Computed values

When monoclinic Ca₂N₃Tc in C2/c is calculated with DFT-r2SCAN, the net magnetic moment is 0.00 μB per atom. When Ir2ZnB2 in I4/mmm is calculated with DFT-r2SCAN, the net magnetic moment is 0.00 μB per atom. When orthorhombic Cu₇F₃₂MgSr₈ in Immm is calculated with r2SCAN+U (remark: the magnetic order is undecided), the net magnetic moment is 0.02 μB per atom. We ran DFT-HSE06 on monoclinic NaV₃O₈ (sodium trivanadate) in P2₁/m and found that its net magnetic moment is 0.00 μB per atom. When Ag8Zn3CoSc4F28 in P-1 is calculated with DFT-r2SCAN (remark: the magnetic order is undecided), the net magnetic moment is 0.07 μB per atom. We ran r2SCAN+rVV10 on rhombohedral AuLi₆Tl in R3̄m and found that its net magnetic moment is 0.00 μB per atom. When cubic gadolinium(III) oxide is calculated with DFT-r2SCAN (remark: the magnetic order is undecided), the net magnetic moment is 0.00 μB per atom. We ran DFT-r2SCAN on triclinic Ag₁₆Ge₈Hg₇PdS₃₂ in P1 and found that its net magnetic moment is 0.00 μB per atom. We ran r2SCAN+rVV10 on monoclinic ordered In₀.₉₃₇₅Ga₀.₀₆₂₅Sb in Cm and found that its net magnetic moment is 0.00 μB per atom. When tetragonal GeHf₂₄O₆₄Si₇ in P4̄2m is calculated with DFT-r2SCAN, the net magnetic moment is 0.00 μB per atom. When monoclinic Ag₅CdMg₂ in C2/m is calculated with r2SCAN+rVV10, the net magnetic moment is 0.00 μB per atom. We ran DFT-r2SCAN on Ba2HoTaO6 in Fm-3m (remark: 4f moments left out) and found that its net magnetic moment is 0.00 μB per atom. We ran DFT-HSE06 on monoclinic Ag₂O₄SiZn in Pc and found that its net magnetic moment is 0.00 μB per atom. We ran DFT-r2SCAN on MgAgAs-type BiNiPr (remark: 4f moments left out) and found that its net magnetic moment is 0.00 μB per atom. We ran r2SCANh on CuGeAsSe in Pca21 and found that its net magnetic moment is 0.00 μB per atom. When rhombohedral Co₄LiO₈ in R3̄m is calculated with DFT-r2SCAN (remark: the magnetic order is undecided), the net magnetic moment is 0.00 μB per atom. When scheelite-type rubidium pertechnetate is calculated with HSEsol, the net magnetic moment is 0.00 μB per atom. We ran DFT-r2SCAN on monoclinic BaMn₃O₆ in C2/m and found that its net magnetic moment is 0.00 μB per atom. When silver subfluoride (Ag₂F) is calculated with rev-vdW-DF2, the net magnetic moment is 0.00 μB per atom. We ran DFT-r2SCAN on Pb16Zn4Ti3GeNb8O48 in Cm and found that its net magnetic moment is 0.00 μB per atom. When monoclinic O₉Sb₂Te₃ in P2₁/c is calculated with DFT-HSE06, the net magnetic moment is 0.00 μB per atom. We ran r2SCAN+rVV10 on monoclinic Bi₄RbSe₇ in C2/m and found that its net magnetic moment is 0.00 μB per atom. We ran DFT-r2SCAN on cubic Ca₃InO in Pm3̄m (remark: the magnetic order is undecided) and found that its net magnetic moment is 0.06 μB per atom. We ran r2SCANh on monoclinic BeCd₁₁Hg₁₂O₂₄ in C2/m and found that its net magnetic moment is 0.00 μB per atom.